Q: What does r2SCAN meta-GGA give for the (11-22) surface of ScBe2 in P6/mmm, No. 191?
A: The surface energy γ is 1.64 J/m².

Q: What does r2SCAN meta-GGA give for the (100) surface of Ca6AlSbO2 in P4/mmm, No. 123?
A: The surface energy γ is 0.90 J/m².

Q: What does DFT (PBE) give for the (10-10) surface of LuMgIn in P-62m, No. 189?
A: The surface energy γ is 1.05 J/m².

Q: What does DFT (PBE) give for the (001) surface of KRhPb4 in P4/nbm, No. 125?
A: The surface energy γ is 0.21 J/m².

Q: What does r2SCAN+rVV10 give for the (311) surface of NaCl-type lanthanum monoxide?
A: The surface energy γ is 1.28 J/m².

Q: What does r2SCAN+rVV10 give for the (0001) surface of Ba3NiIr in R3m, No. 160?
A: The surface energy γ is 0.35 J/m².

Q: What does r2SCAN+rVV10 give for the (001) surface of marcasite-type ruthenium diantimonide in Pnnm, No. 58?
A: The surface energy γ is 1.55 J/m².

Q: What does r2SCAN+rVV10 give for the (110) surface of AcIn in Pm-3m, No. 221?
A: The surface energy γ is 0.87 J/m².

Q: What does DFT (PBE) give for the (221) surface of LuZr3 in Pm-3m, No. 221 (remark: perhaps lowered by a distortion)?
A: The surface energy γ is 1.35 J/m².

Q: What does r2SCAN+rVV10 give for the (331) surface of Li2PtGa in F-43m, No. 216?
A: The surface energy γ is 1.13 J/m².

Task: estimate the r2SCAN+rVV10 result for the (001) surface of Cs2Pd6Tl3Pb7 in Pm, No. 6.
Answer: surface energy γ 0.33 J/m²

Task: estimate the DFT (PBE) result for the (001) surface of CsNi5SnSe2 in P4/mmm, No. 123 (alternative slab cut, spin polarization off).
Answer: surface energy γ 0.52 J/m²

Task: estimate the r2SCAN+rVV10 result for the (001) surface of NaRh2ZnAs in I4/mmm, No. 139.
Answer: surface energy γ 0.39 J/m²

Task: estimate the r2SCAN+rVV10 result for the (10-10) surface of LaPt2B in P6_222, No. 180.
Answer: surface energy γ 1.68 J/m²

Q: What does r2SCAN+rVV10 give for the (100) surface of L12 ThRh3?
A: The surface energy γ is 2.43 J/m².

Task: estimate the r2SCAN+rVV10 result for the (131) surface of InBr in Cmcm.
Answer: surface energy γ 0.25 J/m²

Q: What does r2SCAN meta-GGA give for the (11-21) surface of CaMgNi in P-62m, No. 189 (without spin polarization)?
A: The surface energy γ is 0.87 J/m².

Task: estimate the r2SCAN+rVV10 result for the (100) surface of La4Sn in I4/m, No. 87.
Answer: surface energy γ 0.92 J/m²

Q: What does DFT (PBE) give for the (210) surface of PtZn in Pm-3m, No. 221?
A: The surface energy γ is 1.24 J/m².

Task: estimate the r2SCAN meta-GGA result for the (112) surface of ZrGa2 in I4_1/amd, No. 141.
Answer: surface energy γ 1.52 J/m²

Task: estimate the r2SCAN+rVV10 result for the (100) surface of cubic perovskite caesium calcium fluoride in Pm-3m, No. 221.
Answer: surface energy γ 0.53 J/m²

Q: What does r2SCAN+rVV10 give for the (111) surface of half-Heusler LuPtBi in F-43m?
A: The surface energy γ is 1.52 J/m².

Q: What does DFT (PBE) give for the (0001) surface of CsCu3Au6 in P-31m, No. 162 (terminated at a different atomic plane)?
A: The surface energy γ is 0.37 J/m².

Q: What does r2SCAN meta-GGA give for the (001) surface of BaPd2Si in Pnma, No. 62?
A: The surface energy γ is 0.76 J/m².